DFT results

We ran r2SCAN meta-GGA on tetragonal Sr$_2$AgPd$_3$Al$_4$ (P$\bar{4}$m2) and found that its density of states within about 0.2 eV of the Fermi level is 0.531 states/eV per atom.
We ran DFT-LDA on orthorhombic WCu$_6$Al$_5$ (Cmmm) (remark: doubtful: it includes the strain energy of another functional's geometry) and found that its formation energy is -0.09 eV per atom.
We ran BEEF-vdW on cubic Ag$_3$TlHfS$_4$ (P$\bar{4}$3m) and found that its elastic constant C44 is 2.26 GPa, its Poisson's ratio (Hill average) is 0.415, its longitudinal speed of sound in a polycrystal is 2.561 km/s, its transverse speed of sound in a polycrystal is 0.974 km/s and its elastic Debye temperature is 107.2 K.
We ran HSE06 hybrid DFT on monoclinic Ca$_2$MnS$_3$ (C2/m) and found that its net magnetic moment is 0.00 μB per atom.
When monoclinic Zr$_5$NbC$_5$ (C2/m) is calculated with PET-OMAD-S (machine-learned potential) (remark: without LO-TO splitting), the highest zone-center phonon frequency is 606 cm⁻¹.
We ran TASK on orthorhombic NaAgS (Cmme) and found that its computed band gap is 3.64 eV.
We ran MS1 on tetragonal Pt$_2$CoAl$_4$ (P4/mmm) and found that its volume is 14.9 Å³ per atom.
We ran HSE06+D3(BJ) on monoclinic C$_2$H$_6$Zn (P2$_1$/c) (remark: doubtful: it includes the strain energy of another functional's geometry) and found that its formation energy is -0.05 eV per atom.
We ran rVV10 on monoclinic InSbSe$_4$ (P2/m) and found that its volume is 26.1 Å³ per atom.
When PbSn2ZnTe4 (P4mm) is calculated with r2SCAN meta-GGA, the lattice constant a is 4.454 Å, the lattice constant c is 12.62 Å, the density is 6.766 g/cm³, the mean distance to the nearest neighbour is 2.972 Å, the shortest distance from Sn to its first shell of neighbours is 2.945 Å and the longest distance from Sn to its first shell of neighbours is 3.643 Å.
We ran DSH on monoclinic BaSrBi$_4$O$_{12}$ (C2/m) (-1.6% equibiaxial strain in (001)) and found that its computed smallest direct gap is 3.839 eV.
When hexagonal Co$_2$In (P6$_3$/mmc) is calculated with r2SCAN meta-GGA, the volume is 14.4 Å³ per atom.
We ran DFT (PBEsol) on orthorhombic CoPS (Pca2$_1$) and found that its median energy of the optical transitions is 3.104 eV.
When monoclinic Ge$_2$C$_3$ (C2/m) is calculated with DFT (PBEsol), the volume is 10.7 Å³ per atom.
When orthorhombic OsFeNi$_4$ (Pmmm) is calculated with DFT (PBEsol), the density is 11.93 g/cm³, the mean distance to the nearest neighbour is 2.463 Å, the lattice constant a is 2.522 Å, the lattice constant b is 3.562 Å, the lattice constant c is 7.456 Å and the mean distance from the Os site to its 12 nearest neighbours is 2.519 Å.
When monoclinic Ti$_4$AsSb$_2$Bi (P2/m) (cell parameters taken from Sc$_4$AsSb$_2$Bi) is calculated with MS-B86bl, the computed band gap is 0.00 eV.
We ran r2SCAN+rVV10 on SrAsH (R3m) (+1.5% biaxial strain in the (0001) plane) and found that its volume is 22.5 Å³ per atom.
We ran rVV10 on tetragonal GeS$_2$ (P4$_2$/nmc) (at a pressure of 4 GPa) and found that its hole mass (harmonic mean over directions) is 1.251 m_e.
When Ru4SiGe (Pmn21) is calculated with SevenNet-0 (machine-learned potential) (remark: without LO-TO splitting), the highest zone-center phonon frequency is 289 cm⁻¹.
We ran MACE-MPA-0 (machine-learned potential) on trigonal CoAg$_4$Cu$_3$ (P3m1) and found that its bulk modulus is 106 GPa.
We ran MACE-MPA-0 (machine-learned potential) on tetragonal La$_5$Ag$_4$Cd (P4/mmm) (+1% equibiaxial strain in (001)) and found that its volume is 28.8 Å³ per atom.
We ran rVV10 on trigonal TiNb$_3$S$_4$Se$_4$ (P3m1) and found that its bulk modulus is 45 GPa.
We ran BEEF-vdW on WTl2Br6 (Fm-3m) and found that its formation energy is -0.79 eV per atom.
When CuAlSeTe (R3m) is calculated with r2SCAN meta-GGA, the volume is 24.7 Å³ per atom.